Formula	Symmetry	System	Functional	Remark	Result
gaseous Si(CH3)3	-	-	ωB97X-D3(BJ)	-	dipole moment 0.75 D
B + Ga system (two neutral atoms in free space)	-	lowest state found, a positive value means Ga is the positive end of the dipole	scalar-relativistic r²SCAN	-	dipole moment (0.35 Å apart) -1.02 D; dipole moment (0.4 Å apart) -1.31 D; dipole moment (0.45 Å apart) -1.14 D; dipole moment (0.5 Å apart) -0.21 D; dipole moment (0.6 Å apart) 0.49 D; dipole moment (0.7 Å apart) 0.64 D
Pt2Al3	P-3m1	interstitial Al	GGA-PBEsol	not checked against measurements	effective formation energy (stoichiometric crystal at 300 °C) 1.21 eV
NbAs	I41md	free-standing 0.45 nm thick (112) film, 4 atomic layers, unlike faces with the top one Nb-terminated, 300 K, current along [11-1]	r²SCAN	not checked against measurements	ballistic conductance per width (Fermi level shifted by -0.2 eV) 2.77 G₀/nm; ballistic conductance per width (Fermi level shifted by -0.1 eV) 0.513 G₀/nm; ballistic conductance per width (Fermi level shifted by +0.1 eV) 0.454 G₀/nm; ballistic conductance per width (Fermi level shifted by +0.2 eV) 1.64 G₀/nm